First-principles data

Ta<sub>2</sub>AlC (P6<sub>3</sub>/mmc), Os interstitial
functional: r2SCAN
magnetic moment of Os: 0 μB
relaxation volume: 12.6 Å³
shortest Os-Al distance: 2.34 Å
shortest Os-Ta distance: 2.64 Å